First-principles data

compound  symmetry  system  functional  Bader charge of La (at the transition state) [e]  magnetic moment of La (at the transition state) [μB]  relaxation volume (at the transition state) [Å³]  shortest La-N distance (at the transition state) [Å]
Ta4N5  I4/m  lanthanum interstitial migration  DFT (r2SCAN)  1.75  0  31.9  2.24